Computed values

the gas-phase dissociation 4-FC6H4NH2⁺ → C6H6N⁺ (SMILES Nc1cc[c]cc1) + F (parent molecule: 4-fluoroaniline) was studied in ωB97M-V//ωB97X-D3(BJ) (remark: not checked against measurements), where its D(0 K) equals 5.48 eV.
Within r²SCAN+rVV10, one Xe atom in low-density amorphous SiO2 (bottleneck of one cell, ring = 9 Si + 9 O, d(bottleneck center–nearest atom) = 2.56 Å in the unperturbed host, guest–host d_min = 2.98 Å for Xe···O) (remark: not checked against measurements; the glass is a bond-switching model) is found to have an Ea for permeation (highest transition state on the easiest route through the glass vs. the free gas) of 0.43 eV, an energy barrier for diffusion along the easiest path through the glass (highest point minus lowest-energy site) of 0.78 eV and a ΔE_ZPE for the barrier to permeation of 0.01 eV.
Within transition-state theory on rev-vdW-DF2//r²SCAN+rVV10, the reaction O-H* + Hf(NMe2)4 → O-Hf(NMe2)3* + HNMe2 (Hf(NMe2)4 = tetrakis(dimethylamido)hafnium) at a full inhibitor layer of butylphosphonic acid (bound by BuPO3H2 + OH* → PC4H10O3* + H2O; 5.4 per nm²) on a-Al2O3 (7.2 OH/nm²) (cell footprint 1.11 nm², gas pressure set to 10 Pa) (remark: not checked against measurements; from a constrained structure, not a true saddle; one patch of a glass that a learned potential made; the final products' energy is unknown; the reference layer relaxed to a lower form; the slab has a lower form; with estimated vibrations) is found to have a lg(r_net / s⁻¹) per site, competing pathways excluded, T = 150 °C of -176.5, a lg(r_net / s⁻¹) per site, competing pathways excluded, T = 250 °C of -143.8 and a lg(r_net / s⁻¹) per site, competing pathways excluded, T = 350 °C of -121.5.
the (112)[1-10] symmetric tilt grain boundary in θ-CuAl2 doped with interstitial oxygen (solute coverage of 1.21 nm⁻²) was studied in RPBE (remark: not checked against measurements; may include another fault beside the boundary; a lower structure may exist), where its lowest segregation energy relative to the same kind of site in bulk CuAl2 (negative if bound) equals -0.23 eV.
Within RPBE//rev-vdW-DF2, surface decomposition of SiHCl2* to SiCl2* + H* on the Si termination of CoSi2(111) is found to have an Ea from the adsorbed reactant of 0.33 eV.
the Mn–La pair (neutral atoms, isolated) (for the lowest state found, signed by the polarity of the lanthanum end) was studied in scalar-relativistic r²SCAN, where its dipole at 1.3 Å internuclear separation equals 1.10 D, its dipole at 1.4 Å internuclear separation equals 1.19 D, its dipole at 1.5 Å internuclear separation equals 1.30 D, its dipole at 1.6 Å internuclear separation equals 4.02 D, its dipole at 1.8 Å internuclear separation equals 4.30 D and its dipole at 2 Å internuclear separation equals 2.12 D.
Within transition-state theory on rev-vdW-DF2//r²SCAN+rVV10, the reaction [C4H10N]* + HfCl4 → Cl* + [C4H10N]HfCl3 at a full inhibitor layer of butylamine (bound by BuNH2 → C4H10N* + ½ H2; 6.1 per nm²) on clean (111) facet of Cu (cell footprint 1.48 nm², gas pressure set to 10 Pa) (remark: not checked against measurements; from a constrained structure, not a true saddle; with estimated vibrations) is found to have a log10 of the rate constant from the adsorbed state in s⁻¹ at 250 °C of -14.3.
Within ωB97M-V//PBE0-D3(BJ), gaseous Ir(Me-amd)3 (Me-amd: N,N'-dimethylacetamidinato) is found to have a spin multiplicity 2S+1 of the electronic ground state of 1.
Within HSE06, a Bi-on-Hf substitution (Bi_Hf) in monoclinic HfO2 (minimum-energy configuration at every charge state) (remark: not checked against measurements) is found to have a lowest principal value of the defect elastic dipole, q = +1, Fermi energy at the valence-band maximum (expansion positive) of 0.4 eV, an intermediate principal value of the force dipole tensor (elastic dipole, positive for dilation of the crystal) in the +1 charge state, EF at the valence band top of 4.9 eV and a maximum eigenvalue of the elastic dipole tensor Pij for q = +1 and EF = E_VBM (positive = expansive) of 7.1 eV.
Within PBEsol, the tetragonal (P42/nmc) phase of Hf0.5Zr0.5O2 doped with Ba on 3.12% of cation sites, with 1.56% of the O sites vacant for charge compensation (Zr16Hf15BaO63 SQS supercell, one configuration, matched to the polar phase's (111) plane at -3% biaxial strain, own lowest-energy orientation) (remark: not checked against measurements; the tetragonal cell is distorted, and is tetragonal only on average) is found to have a mean electronic dielectric constant of 5.14.
the B–Y pair (neutral atoms, isolated) (pair energy minus the sum of the isolated-atom energies, lowest state found) was studied in scalar-relativistic PBE0 (remark: not checked against measurements), where its interaction energy at a separation of 0.125 Å equals 9164.5 eV, its interaction energy at a separation of 0.15 Å equals 6614.1 eV, its interaction energy at a separation of 0.2 Å equals 3837.7 eV, its interaction energy at a separation of 0.25 Å equals 2485.5 eV, its interaction energy at a separation of 0.3 Å equals 1702.9 eV and its interaction energy at a separation of 0.35 Å equals 1183.5 eV.
the reaction Al(CH3CH(CH2)CH3)3Br* → Al(CH3CH(CH2)CH3)2Br* + CH3CH(CH2)CH3* on Al/Sc-terminated Al3Sc(111) was studied in harmonic transition-state theory on RPBE//rev-vdW-DF2, where its decadic logarithm of the forward rate coefficient in s⁻¹ at 200 °C equals 8.0, its decadic logarithm of the forward rate coefficient in s⁻¹ at 300 °C equals 8.8, its decadic logarithm of the forward rate coefficient in s⁻¹ at 400 °C equals 9.3 and its lg(k_rev/s⁻¹) at 300 °C, site-normalised, unit coverages equals 3.5.